Calculated properties

Fd-3m HfMo2(110) on C2/m Zn2V2O7(021); r2SCAN+rVV10 with HSE06 band edges (remark: this method failed a lab check: a barrier's change between two metals on one substrate); electron barrier 0.35 eV; hole barrier 3.10 eV
Cm ScAl₃N₄(010) [wurtzite (11-20)] on top of Pca2₁ HfO₂(210); r2SCAN+rVV10; work of separation 2.02 J/m²; shortest distance across 1.81 Å; interface dipole -0.13 eV